Calculated properties

In experiments on CdSe (sphalerite, F-43m) at ambient pressure, the band gap is 1.7 eV (300 K, direct). zincblende CdSe (space group F-43m) (at a pressure of 4 GPa) was studied in DFT-HSE06, where its computed minimum direct band gap equals 1.398 eV. Within DFT-PBE, rutile SnO2 is found to have a hole conductivity effective mass (directional harmonic mean) of 1.504 m0. Measurements on unstrained Bi2Se3 (tetradymite, R-3m) find a band gap of 0.27 eV (298 K). Within PBE0, rhombohedral Bi2Se3 (space group R-3m) (+1% equibiaxial strain in (0001)) is found to have a computed minimum direct band gap of 1.013 eV. Y2CoNi2P5 (space group Ibam) was studied in DFT-PBE, where its largest local spin magnetic moment μ_spin equals 0.000 Bohr magnetons.